Calculated properties

| Formula | System | Functional | Remark | Log10 of the forward rate constant in s⁻¹ (200 °C, per site at unit coverages) | Log10 of the forward rate constant in s⁻¹ (300 °C, per site at unit coverages) | Log10 of the forward rate constant in s⁻¹ (400 °C, per site at unit coverages) |
|---|---|---|---|---|---|---|
| reaction Rh(C2H4)2(acac)* + O* → Rh(CH3C(O)CHC(CH2)O)(C2H4)2* + OH* on Rh(111) precovered with 7.6 O per nm² | 1.57 nm² cell, acac: acetylacetonate | harmonic transition-state theory on r2SCAN+rVV10//rev-vdW-DF2 | the same calculation in rev-vdW-DF2 missed its lab check on clean surfaces' barriers; the layer has a lower arrangement that the search missed; the layer rearranges into a higher form than its reference, and a lower one may exist; the search may have missed a lower arrangement of the layer; the slab's lower magnetic state isn't used; may be too fast, as any rise to the separated fragments isn't counted | 3.9 | 5.2 | 6.1 |